With GW (G0W0 from r²SCAN), we obtain for Cr2OSBr2 [Pmmn] (at p = 1 GPa) a theoretical band gap of 2.17 eV.